DFT results

| Compound | Symmetry | Method | B_0 [GPa] |
|---|---|---|---|
| TiAl₄O₈ | #12 | HSEsol | 195 |